First-principles data

Compound; Case; Theory; on-site force constant of Co along the softest direction [eV/Å²]; Co self-force constant in the principal direction of intermediate stiffness [eV/Å²]; Largest eigenvalue of the on-site force-constant matrix of Co [eV/Å²]
4H-silicon carbide; Co in an interstitial position (Co_{i}), 4H polytype, charge +1, 2 unpaired electrons; PBEsol; 8.3; 18.3; 18.3